F_O in the TiN(001)/m-HfO2(010)/TiN(001) stack with 7.5 excess O per nm², 1.6 Å from the electrode's outer plane at interface 1, at a site bonded to 1 Hf + 1 Ti, 9.4×10¹³ per cm² / HSE06 (remark: one site in one model; not checked against measurements) / defect formation energy at the electrode Fermi level, referenced to F2 and O2 molecules: -1.12 eV
(11-20) face of alpha-AlF3, reaction Al* + 3 F* + 3 SiH4(g) → Al vacancy + AlH3(g) + 3 SiH3F(g) at a top Al atom (originally bonded to 5 F), 1.39 nm² cell / RPBE//r²SCAN+rVV10 (remark: r2SCAN+rVV10 missed its lab check on which materials etch) / overall reaction energy per atom removed: 4.11 eV
low-density a-InGaZnO4 (ρ = 5.24 g/cm³), O atom (neighbours Zn at 1.84 Å (which has 4 O), In at 2.09 Å (5 O), In at 2.14 Å (5 O); 2.79 Å from the defect) at an O vacancy (charge +2; the missing O was bonded to 1 Ga and 3 Zn; nearest metals Zn at 1.8 Å, Ga at 2.0 Å, Zn at 2.8 Å, Zn at 2.8 Å and In at 3.5 Å) / HSE06 ΔSCF on r²SCAN geometries (remark: not checked against measurements; a learned potential made the glass; includes a lasting rearrangement of the glass; without the cell's charged background, about 0.2 eV higher per unit of positive charge) / O 1s BE shift vs. mean O BE of the defect-free film: -0.30 eV
aqueous reaction CH3COOH + In(OH)2(AsH2)(H2O) → In(OH)2(OC(O)(CH3))(H2O) + AsH3, undissociated molecules at 1 mol/L in pure water, no explicit solvent / LC-ωPBE-D3(BJ)/SMD//B3LYP-D4 (remark: checked against only a few measurements) / free energy of reaction ΔGr (T = 25 °C): 12.0 kJ mol⁻¹